ωB97X-D3(BJ) gives the gas-phase protolysis ZrF4 + (CH3)2NNH2 → Zr(CH3N(CH3)NH)F3 + HF a Zr-N distance (new bond in the first product) of 2.02 Å, a Zr-N Mayer bond order (new bond in the first product) of 1.13, a Hirshfeld charge on the Zr in the first product of 0.86 e, a H-F distance (new bond in the second product) of 0.93 Å and a H-F Mayer bond order (new bond in the second product) of 0.97.
ωB97X-D3(BJ) gives the gas-phase reaction Zr(N(CH$_3$)$_2$)4 + BH$_3$ → ZrH(N(CH$_3$)$_2$)3 + BH$_2$N(CH$_3$)$_2$ a Zr-N distance (reacting bond in the first reactant) of 2.05 Å, a Zr-N Mayer bond order (reacting bond in the first reactant) of 0.90, a Hirshfeld charge on the Zr in the first reactant of 0.67 e, a B-H distance (reacting bond in the second reactant) of 1.20 Å, a B-H Mayer bond order (reacting bond in the second reactant) of 0.98 and a Hirshfeld charge on the B in the second reactant of 0.18 e.